Calculated properties

At the MACE-MPA-0 (machine-learned potential) level, CoPt8 (I4/mmm) shows a lowest optical-branch frequency at the BZ center (negative for an imaginary mode) of 79.53 cm⁻¹.

At the GGA-PBEsol level, Y3NiSn5 (P-62m) shows a lowest optical-branch frequency at the BZ center (negative for an imaginary mode) of 47.67 cm⁻¹.

At the GGA-PBEsol level, tetragonal Cs2VOF5 (I4mm, #107) shows a lowest optical-branch frequency at the BZ center (negative for an imaginary mode) of 52.53 cm⁻¹.

According to PET-MAD-S 1.6 (machine-learned potential), hexagonal Hf6VAs2 (P-62m, #189) has a lowest optical-branch frequency at the BZ center (negative for an imaginary mode) of 80.97 cm⁻¹.

At the PET-MAD-S 1.6 (machine-learned potential) level, Cs2CdGeTe4 (I-42m) shows a lowest optical-branch frequency at the BZ center (negative for an imaginary mode) of 34.86 cm⁻¹.

According to MACE-MPA-0 (machine-learned potential), tetragonal MgIrGe (P4/nmm, #129) has a lowest optical-branch frequency at the BZ center (negative for an imaginary mode) of 98.94 cm⁻¹.

At the GGA-PBEsol level, monoclinic Tl2PdHgCl6 (C2/m, #12) shows a lowest optical-branch frequency at the BZ center (negative for an imaginary mode) of 24.86 cm⁻¹, a relative permittivity ε_r (electronic contribution, averaged over directions) of 4.679 and a polarization-averaged long-wavelength refractive index of 2.163.

At the PET-OMat-S (machine-learned potential) level, tetragonal YTi2Al4 (I4/mmm, #139) shows a lowest optical-branch frequency at the BZ center (negative for an imaginary mode) of 128.2 cm⁻¹.

According to MACE-MPA-0 (machine-learned potential), hexagonal Sc2Zn3Al (P63/mmc, #194) has a lowest optical-branch frequency at the BZ center (negative for an imaginary mode) of 76.36 cm⁻¹.

According to DFT-LDA, tetragonal MgWRh2 (P4/mmm, #123) has a lowest optical-branch frequency at the BZ center (negative for an imaginary mode) of 140.1 cm⁻¹.

At the PET-MAD-S 1.6+D3(BJ) (machine-learned potential) level, triclinic HgPF6Br (P1, #1) shows a lowest optical-branch frequency at the BZ center (negative for an imaginary mode) of 32.48 cm⁻¹.

According to PET-OMAD-S (machine-learned potential), tetragonal Ta3Mo5 (I4mm, #107) has a lowest optical-branch frequency at the BZ center (negative for an imaginary mode) of 124.7 cm⁻¹.

According to PET-MAD-S 1.6+D3(BJ) (machine-learned potential), tetragonal In2Ga3As4Sb (I-4m2, #119) has a lowest optical-branch frequency at the BZ center (negative for an imaginary mode) of 34.16 cm⁻¹.

At the GGA-PBEsol level, trigonal ScHf2N3 (P-3m1, #164) shows a lowest optical-branch frequency at the BZ center (negative for an imaginary mode) of 109.7 cm⁻¹.

At the PET-OMat-S (machine-learned potential) level, trigonal Hf2Ni4ZnGa (P-3m1, #164) shows a lowest optical-branch frequency at the BZ center (negative for an imaginary mode) of 92.59 cm⁻¹.

According to DFT-LDA, SnGeSSe (P21/m) has a lowest optical-branch frequency at the BZ center (negative for an imaginary mode) of 36.71 cm⁻¹.

At the GGA-PBEsol level, trigonal Mo2PtC (P-3m1, #164) shows a lowest optical-branch frequency at the BZ center (negative for an imaginary mode) of 92.45 cm⁻¹.

According to GGA-PBEsol, trigonal LaMnSbO6 (P312, #149) has a lowest optical-branch frequency at the BZ center (negative for an imaginary mode) of 121.0 cm⁻¹.

At the MACE-MPA-0 (machine-learned potential) level, perovskite YRuO3 shows a lowest optical-branch frequency at the BZ center (negative for an imaginary mode) of 58.71 cm⁻¹.

According to MACE-MPA-0 (machine-learned potential), tetragonal Sc2TiRh3 (P4/mmm, #123) has a lowest optical-branch frequency at the BZ center (negative for an imaginary mode) of 81.57 cm⁻¹.

At the GGA-PBEsol level, tetragonal MgV2Ir3 (P4/mmm, #123) shows a lowest optical-branch frequency at the BZ center (negative for an imaginary mode) of 74.30 cm⁻¹.

According to GGA-PBEsol, orthorhombic BaAg2HfSe4 (I222, #23) has a lowest optical-branch frequency at the BZ center (negative for an imaginary mode) of 22.50 cm⁻¹.

According to GGA-PBEsol, orthorhombic CoPt3Cu2 (Pmm2, #25) has a lowest optical-branch frequency at the BZ center (negative for an imaginary mode) of 68.00 cm⁻¹.

At the PET-OMat-S (machine-learned potential) level, Sc3Rh (Pnma) shows a lowest optical-branch frequency at the BZ center (negative for an imaginary mode) of 17.27 cm⁻¹.

According to MEAM (force field), tetragonal VNi (P4/mmm, #123) has a lowest optical-branch frequency at the BZ center (negative for an imaginary mode) of 205.0 cm⁻¹.

At the PET-OMat-S (machine-learned potential) level, tetragonal LiFeCl4 (I-4, #82) (remark: doubtful: it relaxed to a cell whose proportions differ from the given one's by over 8%) shows a lowest optical-branch frequency at the BZ center (negative for an imaginary mode) of 49.61 cm⁻¹.

According to PET-OMat-S (machine-learned potential), monoclinic MgPbS2 (C2/m, #12) has a lowest optical-branch frequency at the BZ center (negative for an imaginary mode) of -55.24 cm⁻¹.

At the PET-OMat-S+D3(BJ) (machine-learned potential) level, monoclinic WMoS3Te (Pm, #6) shows a lowest optical-branch frequency at the BZ center (negative for an imaginary mode) of 19.83 cm⁻¹.

According to GGA-PBEsol, orthorhombic Pb5SSe2Te2 (Immm, #71) has a lowest optical-branch frequency at the BZ center (negative for an imaginary mode) of -55.93 cm⁻¹.

At the GGA-PBEsol level, tetragonal Ti4PtZn (P4/mmm, #123) shows a lowest optical-branch frequency at the BZ center (negative for an imaginary mode) of 100.8 cm⁻¹.

At the MACE-MPA-0 (machine-learned potential) level, orthorhombic CaBi2O4 (Fdd2, #43) shows a lowest optical-branch frequency at the BZ center (negative for an imaginary mode) of 42.13 cm⁻¹.

At the PET-OMat-S (machine-learned potential) level, tetragonal Mg4Bi2N (I4/mmm, #139) shows a lowest optical-branch frequency at the BZ center (negative for an imaginary mode) of 56.75 cm⁻¹.